Calculated properties

delta′-dititanium nitride, after r2SCAN structural relaxation by PBEsol + Boltzmann transport with a constant mean free path (remark: the same calculation in r2SCAN missed its lab check; the mean Hall coefficient's sign depends on the scattering that is assumed) => ordinary R_H (B ∥ a, B → 0, 295 K) 1.04 ×10⁻¹⁰ m³/C, low-field ordinary Hall coeff. (295 K, B ∥ c, n-type negative) -0.682 ×10⁻¹⁰ m³/C, ordinary R_H at 295 K (low-field limit, directional average, negative if electron-like) 0.463 ×10⁻¹⁰ m³/C
Zr₅Rh₂In₄ (space group Pbam), after r2SCAN structural relaxation, unit cell with c < a < b by HSE06 + Boltzmann transport with a constant relaxation time (remark: the same calculation in r2SCAN missed its lab check on Hall coefficients for a constant mean free path; so anisotropic that a polycrystal's value can lie far from the mean) => ordinary R_H (B ∥ a, B → 0, 295 K) -6.55 ×10⁻¹⁰ m³/C, ordinary Hall coefficient for B ∥ b and ω_cτ ≪ 1 at 295 K (R_H < 0 for electrons) -3.54 ×10⁻¹⁰ m³/C, low-field ordinary Hall coeff. (295 K, B ∥ c, n-type negative) -35.5 ×10⁻¹⁰ m³/C, ordinary R_H at 295 K (low-field limit, directional average, negative if electron-like) -15.2 ×10⁻¹⁰ m³/C
Li₉Al₄ (space group C2/m), relaxed using the r2SCAN functional, b the shortest axis and a the longest by PBEsol + Boltzmann transport with a constant relaxation time (remark: the same calculation in r2SCAN missed its lab check on Hall coefficients for a constant mean free path; a component's sign depends on the scattering that is assumed) => ordinary R_H at 295 K (low-field limit, directional average, negative if electron-like) -0.232 ×10⁻¹⁰ m³/C
L12 Pt3Zn (space group Pm-3m), r2SCAN structure by HSE06 + Boltzmann transport with a constant mean free path (remark: the same calculation in r2SCAN missed its lab check) => ordinary Hall coefficient R_0 in the weak-field limit at 295 K (negative for electron-like carriers) 0.276 ×10⁻¹⁰ m³/C
C14 WBe₂ (space group P6₃/mmc), after r2SCAN structural relaxation by PBEsol + Boltzmann transport with a constant mean free path (remark: the same calculation in r2SCAN missed its lab check; the mean Hall coefficient's sign depends on the scattering that is assumed) => ordinary R_H (B ∥ a, B → 0, 295 K) 2.66 ×10⁻¹⁰ m³/C, low-field ordinary Hall coeff. (295 K, B ∥ c, n-type negative) 4.62 ×10⁻¹⁰ m³/C, ordinary R_H at 295 K (low-field limit, directional average, negative if electron-like) 3.31 ×10⁻¹⁰ m³/C
Pt₃Sb (space group I4/mmm), after r2SCAN structural relaxation by r²SCAN + Boltzmann transport with a constant relaxation time (remark: this method missed its lab check on Hall coefficients for a constant mean free path; so anisotropic that a polycrystal's value can lie far from the mean) => ordinary R_H (B ∥ a, B → 0, 295 K) 21.0 ×10⁻¹⁰ m³/C, low-field ordinary Hall coeff. (295 K, B ∥ c, n-type negative) 17.6 ×10⁻¹⁰ m³/C, ordinary R_H at 295 K (low-field limit, directional average, negative if electron-like) 19.9 ×10⁻¹⁰ m³/C
Mo₅As₄ (space group I4/m), after r2SCAN structural relaxation by PBEsol + Boltzmann transport with a constant mean free path (remark: the same calculation in r2SCAN missed its lab check; a component's sign depends on the scattering that is assumed; so anisotropic that a polycrystal's value can lie far from the mean) => ordinary R_H (B ∥ a, B → 0, 295 K) -1.82 ×10⁻¹⁰ m³/C, low-field ordinary Hall coeff. (295 K, B ∥ c, n-type negative) 2.24 ×10⁻¹⁰ m³/C, ordinary R_H at 295 K (low-field limit, directional average, negative if electron-like) -0.469 ×10⁻¹⁰ m³/C
ZrIr₃B₄ (space group P6₃/m), after r2SCAN structural relaxation by LAK + Boltzmann transport with a constant mean free path (remark: the same calculation in r2SCAN missed its lab check; so anisotropic that a polycrystal's value can lie far from the mean) => ordinary R_H (B ∥ a, B → 0, 295 K) -4.63 ×10⁻¹⁰ m³/C, low-field ordinary Hall coeff. (295 K, B ∥ c, n-type negative) 2.69 ×10⁻¹⁰ m³/C, ordinary R_H at 295 K (low-field limit, directional average, negative if electron-like) -2.19 ×10⁻¹⁰ m³/C
Li₂ZnSi (space group P6₃/mmc), after r2SCAN structural relaxation by r²SCAN + Boltzmann transport with a constant relaxation time (remark: this method missed its lab check on Hall coefficients for a constant mean free path; so anisotropic that a polycrystal's value can lie far from the mean) => ordinary R_H (B ∥ a, B → 0, 295 K) -24.5 ×10⁻¹⁰ m³/C, low-field ordinary Hall coeff. (295 K, B ∥ c, n-type negative) 14.0 ×10⁻¹⁰ m³/C, ordinary R_H at 295 K (low-field limit, directional average, negative if electron-like) -11.7 ×10⁻¹⁰ m³/C
Zr₃Al (space group Pm-3m), after r2SCAN structural relaxation by LAK + Boltzmann transport with a constant mean free path (remark: the same calculation in r2SCAN missed its lab check; the mean Hall coefficient's sign depends on the scattering that is assumed) => ordinary Hall coefficient R_0 in the weak-field limit at 295 K (negative for electron-like carriers) 3.19 ×10⁻¹⁰ m³/C
Li₂MgIn (space group Fm-3m) by r²SCAN + Boltzmann transport with electron-phonon scattering (remark: this method missed its lab check on Hall coefficients for a constant mean free path) => ordinary Hall coefficient R_0 in the weak-field limit at 295 K (negative for electron-like carriers) 1.56 ×10⁻¹⁰ m³/C, phonon-limited Hall mobility μ_H at 295 K 18 cm²/Vs
ScPtIn (space group P-62m), after r2SCAN structural relaxation by r²SCAN + Boltzmann transport with a constant relaxation time (remark: this method missed its lab check on Hall coefficients for a constant mean free path; so anisotropic that a polycrystal's value can lie far from the mean) => ordinary R_H (B ∥ a, B → 0, 295 K) 1.54 ×10⁻¹⁰ m³/C, low-field ordinary Hall coeff. (295 K, B ∥ c, n-type negative) 15.7 ×10⁻¹⁰ m³/C, ordinary R_H at 295 K (low-field limit, directional average, negative if electron-like) 6.25 ×10⁻¹⁰ m³/C
IrBi₂ (space group P2₁/c), r²SCAN geometry, b < a < c setting by LAK + Boltzmann transport with a constant relaxation time (remark: the same calculation in r2SCAN missed its lab check on Hall coefficients for a constant mean free path; without dispersion, so weakly bound layers or chains may lie too far apart; its Fermi surface is small, so slight doping could change this greatly; so anisotropic that a polycrystal's value can lie far from the mean) => ordinary R_H at 295 K (low-field limit, directional average, negative if electron-like) 9.72 ×10⁻¹⁰ m³/C
SnTaS₂ (space group P6₃/mmc), after r2SCAN structural relaxation by r²SCAN + Boltzmann transport with a constant mean free path (remark: this method missed its lab check; may not be converged; the bands' parts of the mean Hall coefficient nearly cancel, so unequal scattering could change even its sign; so anisotropic that a polycrystal's value can lie far from the mean) => ordinary R_H (B ∥ a, B → 0, 295 K) 4.44 ×10⁻¹⁰ m³/C, low-field ordinary Hall coeff. (295 K, B ∥ c, n-type negative) 1.05 ×10⁻¹⁰ m³/C, ordinary R_H at 295 K (low-field limit, directional average, negative if electron-like) 3.31 ×10⁻¹⁰ m³/C
CaPtGe (space group Pnma), r²SCAN geometry, b < a < c setting by r²SCAN + Boltzmann transport with a constant mean free path (remark: this method missed its lab check; a component's sign depends on the scattering that is assumed; the bands' parts of the mean Hall coefficient nearly cancel, so unequal scattering could change even its sign) => ordinary R_H (B ∥ a, B → 0, 295 K) 4.36 ×10⁻¹⁰ m³/C, ordinary Hall coefficient for B ∥ b and ω_cτ ≪ 1 at 295 K (R_H < 0 for electrons) -0.273 ×10⁻¹⁰ m³/C, low-field ordinary Hall coeff. (295 K, B ∥ c, n-type negative) -2.72 ×10⁻¹⁰ m³/C, ordinary R_H at 295 K (low-field limit, directional average, negative if electron-like) 0.454 ×10⁻¹⁰ m³/C
CaBe2Ge2-type YIr₂Si₂, after r2SCAN structural relaxation by PBEsol + Boltzmann transport with a constant mean free path (remark: the same calculation in r2SCAN missed its lab check; so anisotropic that a polycrystal's value can lie far from the mean) => ordinary R_H (B ∥ a, B → 0, 295 K) 3.65 ×10⁻¹⁰ m³/C, low-field ordinary Hall coeff. (295 K, B ∥ c, n-type negative) 0.103 ×10⁻¹⁰ m³/C, ordinary R_H at 295 K (low-field limit, directional average, negative if electron-like) 2.46 ×10⁻¹⁰ m³/C
Ba₂Nb₅O₉ (space group P4/mmm), after r2SCAN structural relaxation by HSE06 + Boltzmann transport with a constant mean free path (remark: the same calculation in r2SCAN missed its lab check; so anisotropic that a polycrystal's value can lie far from the mean) => ordinary R_H (B ∥ a, B → 0, 295 K) -3.34 ×10⁻¹⁰ m³/C, low-field ordinary Hall coeff. (295 K, B ∥ c, n-type negative) -4.66 ×10⁻¹⁰ m³/C, ordinary R_H at 295 K (low-field limit, directional average, negative if electron-like) -3.78 ×10⁻¹⁰ m³/C
B2 YAu (space group Pm-3m) by PBEsol + Boltzmann transport with electron-phonon scattering (remark: the same calculation in r2SCAN missed its lab check on Hall coefficients for a constant mean free path) => ordinary Hall coefficient R_0 in the weak-field limit at 295 K (negative for electron-like carriers) 0.706 ×10⁻¹⁰ m³/C, phonon-limited Hall mobility μ_H at 295 K 2.5 cm²/Vs
SrRu₂Ge₂ (space group I4/mmm), after r2SCAN structural relaxation by r²SCAN + spin-orbit coupling + Boltzmann transport with a constant relaxation time (remark: the same calculation in r2SCAN missed its lab check on Hall coefficients for a constant mean free path; the mean Hall coefficient's sign depends on the scattering that is assumed) => ordinary R_H (B ∥ a, B → 0, 295 K) -5.57 ×10⁻¹⁰ m³/C, low-field ordinary Hall coeff. (295 K, B ∥ c, n-type negative) 10.4 ×10⁻¹⁰ m³/C, ordinary R_H at 295 K (low-field limit, directional average, negative if electron-like) -0.247 ×10⁻¹⁰ m³/C
PtPb₃Bi (space group P4₂/mnm), after r2SCAN structural relaxation by PBEsol + Boltzmann transport with a constant mean free path (remark: the same calculation in r2SCAN missed its lab check; without dispersion, so weakly bound layers or chains may lie too far apart; the mean Hall coefficient's sign depends on the scattering that is assumed) => ordinary R_H (B ∥ a, B → 0, 295 K) 2.03 ×10⁻¹⁰ m³/C, low-field ordinary Hall coeff. (295 K, B ∥ c, n-type negative) -2.98 ×10⁻¹⁰ m³/C, ordinary R_H at 295 K (low-field limit, directional average, negative if electron-like) 0.360 ×10⁻¹⁰ m³/C
BaZnSi (space group P6₃/mmc), after r2SCAN structural relaxation by r²SCAN + spin-orbit coupling + Boltzmann transport with a constant relaxation time (remark: the same calculation in r2SCAN missed its lab check on Hall coefficients for a constant mean free path; the mean Hall coefficient's sign depends on the scattering that is assumed; so anisotropic that a polycrystal's value can lie far from the mean) => ordinary R_H (B ∥ a, B → 0, 295 K) -13.2 ×10⁻¹⁰ m³/C, low-field ordinary Hall coeff. (295 K, B ∥ c, n-type negative) 44.4 ×10⁻¹⁰ m³/C, ordinary R_H at 295 K (low-field limit, directional average, negative if electron-like) 5.99 ×10⁻¹⁰ m³/C
beta-Sr₂GeN₂, crystal structure from r²SCAN, cell edges a, b, c in order of increasing length by PBEsol + Boltzmann transport with a constant mean free path (remark: the same calculation in r2SCAN missed its lab check; its Fermi surface is small, so slight doping could change this greatly; the mean Hall coefficient's sign depends on the scattering that is assumed; so anisotropic that a polycrystal's value can lie far from the mean) => ordinary R_H (B ∥ a, B → 0, 295 K) 108 ×10⁻¹⁰ m³/C, ordinary Hall coefficient for B ∥ b and ω_cτ ≪ 1 at 295 K (R_H < 0 for electrons) 33.4 ×10⁻¹⁰ m³/C, low-field ordinary Hall coeff. (295 K, B ∥ c, n-type negative) -435 ×10⁻¹⁰ m³/C, ordinary R_H at 295 K (low-field limit, directional average, negative if electron-like) -97.9 ×10⁻¹⁰ m³/C
Y₄PtGa₁₂ (space group Im-3m), after r2SCAN structural relaxation by HSE06 + Boltzmann transport with a constant relaxation time (remark: the same calculation in r2SCAN missed its lab check on Hall coefficients for a constant mean free path) => ordinary Hall coefficient R_0 in the weak-field limit at 295 K (negative for electron-like carriers) 5.25 ×10⁻¹⁰ m³/C
LuAlSi (space group Cmcm), structure optimized with r2SCAN, axes chosen so that b > c > a by r²SCAN + spin-orbit coupling + Boltzmann transport with a constant relaxation time (remark: the same calculation in r2SCAN missed its lab check on Hall coefficients for a constant mean free path; the mean Hall coefficient's sign depends on the scattering that is assumed; so anisotropic that a polycrystal's value can lie far from the mean) => ordinary R_H (B ∥ a, B → 0, 295 K) -2.53 ×10⁻¹⁰ m³/C, ordinary Hall coefficient for B ∥ b and ω_cτ ≪ 1 at 295 K (R_H < 0 for electrons) -3.30 ×10⁻¹⁰ m³/C, low-field ordinary Hall coeff. (295 K, B ∥ c, n-type negative) 3.25 ×10⁻¹⁰ m³/C, ordinary R_H at 295 K (low-field limit, directional average, negative if electron-like) -0.862 ×10⁻¹⁰ m³/C
BaZnSn (space group P6₃/mmc), after r2SCAN structural relaxation by r²SCAN + spin-orbit coupling + Boltzmann transport with a constant mean free path (remark: the same calculation in r2SCAN missed its lab check; the mean Hall coefficient's sign depends on the scattering that is assumed; so anisotropic that a polycrystal's value can lie far from the mean) => ordinary R_H (B ∥ a, B → 0, 295 K) -44.1 ×10⁻¹⁰ m³/C, low-field ordinary Hall coeff. (295 K, B ∥ c, n-type negative) 13.7 ×10⁻¹⁰ m³/C, ordinary R_H at 295 K (low-field limit, directional average, negative if electron-like) -24.8 ×10⁻¹⁰ m³/C
HfOsSi (space group Ima2), after r2SCAN structural relaxation, unit cell with c < a < b by r²SCAN + spin-orbit coupling + Boltzmann transport with a constant relaxation time (remark: the same calculation in r2SCAN missed its lab check on Hall coefficients for a constant mean free path; so anisotropic that a polycrystal's value can lie far from the mean) => ordinary R_H (B ∥ a, B → 0, 295 K) 5.33 ×10⁻¹⁰ m³/C, ordinary Hall coefficient for B ∥ b and ω_cτ ≪ 1 at 295 K (R_H < 0 for electrons) 3.56 ×10⁻¹⁰ m³/C, low-field ordinary Hall coeff. (295 K, B ∥ c, n-type negative) -5.60 ×10⁻¹⁰ m³/C, ordinary R_H at 295 K (low-field limit, directional average, negative if electron-like) 1.10 ×10⁻¹⁰ m³/C
Y₃Cu₄Sn₄ (space group Immm), crystal structure from r²SCAN, cell edges a, b, c in order of increasing length by PBEsol + Boltzmann transport with a constant relaxation time (remark: the same calculation in r2SCAN missed its lab check on Hall coefficients for a constant mean free path; so anisotropic that a polycrystal's value can lie far from the mean) => ordinary R_H (B ∥ a, B → 0, 295 K) 7.17 ×10⁻¹⁰ m³/C, ordinary Hall coefficient for B ∥ b and ω_cτ ≪ 1 at 295 K (R_H < 0 for electrons) -0.232 ×10⁻¹⁰ m³/C, low-field ordinary Hall coeff. (295 K, B ∥ c, n-type negative) 12.2 ×10⁻¹⁰ m³/C, ordinary R_H at 295 K (low-field limit, directional average, negative if electron-like) 6.40 ×10⁻¹⁰ m³/C
B2 IrAl (space group Pm-3m), r2SCAN structure by LAK + Boltzmann transport with a constant relaxation time (remark: the same calculation in r2SCAN missed its lab check on Hall coefficients for a constant mean free path; the mean Hall coefficient's sign depends on the scattering that is assumed) => ordinary Hall coefficient R_0 in the weak-field limit at 295 K (negative for electron-like carriers) 0.258 ×10⁻¹⁰ m³/C
Hf₃AlN (space group Cmcm), structure optimized with r2SCAN, axes chosen so that b > c > a by r²SCAN + spin-orbit coupling + Boltzmann transport with a constant mean free path (remark: the same calculation in r2SCAN missed its lab check; so anisotropic that a polycrystal's value can lie far from the mean) => ordinary R_H (B ∥ a, B → 0, 295 K) 16.2 ×10⁻¹⁰ m³/C, ordinary Hall coefficient for B ∥ b and ω_cτ ≪ 1 at 295 K (R_H < 0 for electrons) 1.12 ×10⁻¹⁰ m³/C, low-field ordinary Hall coeff. (295 K, B ∥ c, n-type negative) -1.72 ×10⁻¹⁰ m³/C, ordinary R_H at 295 K (low-field limit, directional average, negative if electron-like) 5.20 ×10⁻¹⁰ m³/C
CsCl-type LiHg (space group Pm-3m), after r2SCAN structural relaxation by r²SCAN + Boltzmann transport with a constant relaxation time (remark: this method missed its lab check on Hall coefficients for a constant mean free path) => ordinary Hall coefficient R_0 in the weak-field limit at 295 K (negative for electron-like carriers) -0.902 ×10⁻¹⁰ m³/C
L10 CuAu (space group P4/mmm), after r2SCAN structural relaxation by r²SCAN + Boltzmann transport with a constant mean free path (remark: this method missed its lab check; the lattice has imaginary phonons at 295 K in one or more functionals) => ordinary R_H (B ∥ a, B → 0, 295 K) -0.587 ×10⁻¹⁰ m³/C, low-field ordinary Hall coeff. (295 K, B ∥ c, n-type negative) -0.551 ×10⁻¹⁰ m³/C, ordinary R_H at 295 K (low-field limit, directional average, negative if electron-like) -0.575 ×10⁻¹⁰ m³/C
PtSbSe (space group P213), r2SCAN structure by HSE06 + Boltzmann transport with a constant relaxation time (remark: the same calculation in r2SCAN missed its lab check on Hall coefficients for a constant mean free path; the mean Hall coefficient's sign depends on the scattering that is assumed) => ordinary Hall coefficient R_0 in the weak-field limit at 295 K (negative for electron-like carriers) -6.45 ×10⁻¹⁰ m³/C